Simulation summary

| Crystal | Symmetry | Case | Method | Remark | Result |
|---|---|---|---|---|---|
| BaAl2Si2 | I4/mmm | r2SCAN structure | r²SCAN + Boltzmann transport with a constant mean free path | this method missed its lab check | n_H(295 K) from the magnitude of the mean Hall coefficient 0.603 ×10²² cm⁻³; ratio of Hall mobility to mean free path (in nm) at 295 K 2.65 cm² V⁻¹ s⁻¹ |
| amorphous InGaZnO4 | - | O atom (bonded to 2 In and 1 Ga at 1.88 to 2.22 Å), defect-free, quenched sample 1 | r²SCAN | such values missed their lab check; a learned potential made the glass | ¹⁷O QCC (C_Q) 4.20 MHz; η (EFG) 0.58 |
| slab model of the orthorhombic Pbcn ZrO2 (100) surface (free-standing, 6 cation layers) | - | indices for (a, b, c) = (5.0, 5.6, 5.2) Å, 2 H2O(ads) per 29 Å² on each side | one-shot HSE06 on r²SCAN+rVV10 orbitals and geometries | this method missed its lab check; the Pbcn crystal isn't quite a minimum; sensitive to the arrangement of H; the k-mesh can miss a band edge | ionisation potential from the bulk valence band maximum averaged over the two faces 6.99 eV |
| amorphous SiO2 surface with an OH density of 4.1 nm⁻² | - | reaction O-[C3H9Si]* + HfCp(OMe)3 → O-Hf(C5H5)(OMe)2* + [C3H9Si]OMe (HfCp(OMe)3 = (cyclopentadienyl)trimethoxohafnium) at a full inhibitor layer of (dimethylamino)trimethylsilane (bound by SiMe3(NMe2) + H* → SiC3H9* + C2H7N; 2.8 per nm²), less one molecule per cell,, 1.45 nm² supercell | rev-vdW-DF2//r²SCAN+rVV10 | not checked against measurements; one patch of a glass that a learned potential made; the separated products may be too high; the slab has a lower form | reaction energy from the separated reactants to the separated products 0.00 eV |